compound; space group; system; functional; result
Hf2Pt3Ru3; Pmmm; -; DFT (PBEsol); ΔHf -0.69 eV per atom
tetragonal FePt2Zn; P4/mmm; -; N12; net spin moment 0.84 μ_B/atom
Cs3AuGe4; Pmmn; -1% uniaxial strain along [010]; DFT (r2SCAN); effective mass of electrons 0.68 m_e
Cd4Zn2S3Te3; Cm; -; DFT (r2SCAN); atomic volume 27.8 A^3/atom